r2SCAN meta-GGA predicts that tetragonal LiRbTeO4 (I-4) has a mean Bader basin volume V_Bader of Rb of 26.5 Å³, a mean Bader basin volume V_Bader of Li of 3.1 Å³, a mean Bader basin volume V_Bader of Te of 13.3 Å³ and a mean Bader basin volume V_Bader of O of 19.8 Å³.
r2SCAN+rVV10 gives monoclinic Sc5RbTe8 (C2/m) a mean Bader basin volume V_Bader of Rb of 31.8 Å³, a mean Bader basin volume V_Bader of Sc of 11.7 Å³ and a mean Bader basin volume V_Bader of Te of 43.6 Å³.
r2SCAN+U+rVV10 gives TlCaTiBr6 (C2/c) a mean Bader basin volume V_Bader of Tl of 32.5 Å³, a mean Bader basin volume V_Bader of Ca of 13.7 Å³, a mean Bader basin volume V_Bader of Ti of 10.5 Å³ and a mean Bader basin volume V_Bader of Br of 39.8 Å³.
r2SCAN+rVV10 predicts that monoclinic C6H10ClN3 (C2/c) has a mean Bader basin volume V_Bader of C of 8.6 Å³, a mean Bader basin volume V_Bader of H of 5.3 Å³, a mean Bader basin volume V_Bader of N of 15.3 Å³ and a mean Bader basin volume V_Bader of Cl of 35.6 Å³.